Calculated properties

Compound, Symmetry, Case, Functional, Result
InP, F-43m, "In PKA, 144-atom simulation box at 0 K, 4 bonded P neighbours, knock-on along [-1 -0.72 0.65] at 11° to the direction towards one of them, P atom 2.5 Å forward along the recoil axis and 0.5 Å off it", r2SCAN molecular dynamics, greatest kinetic energy of any other atom (after a recoil of 6.91 eV) 2.9 eV; greatest kinetic energy of any other atom (after a recoil of 8.29 eV) 3.6 eV; greatest kinetic energy of any other atom (after a recoil of 9.95 eV) 4.4 eV; greatest kinetic energy of any other atom (after a recoil of 11.9 eV) 5.4 eV; greatest kinetic energy of any other atom (after a recoil of 14.3 eV) 6.7 eV; greatest kinetic energy of any other atom (after a recoil of 15.7 eV) 7.4 eV
Sb₂Te₃, -, "Te PKA, tetradymite structure, site with 3 Sb neighbours, 140 atoms, T = 0 K, r2SCAN+rVV10 lattice, knock-on along [-1 0.34 0.66 -0.45] at 100° to the closest bond direction, path passing 1.7 Å from the Te atom 3.5 Å ahead", r2SCAN molecular dynamics, greatest kinetic energy of any other atom (after a recoil of 17.2 eV) 5.1 eV; greatest kinetic energy of any other atom (after a recoil of 20.6 eV) 5.9 eV; greatest kinetic energy of any other atom (after a recoil of 22.6 eV) 6.4 eV; greatest kinetic energy of any other atom (after a recoil of 24.8 eV) 7.9 eV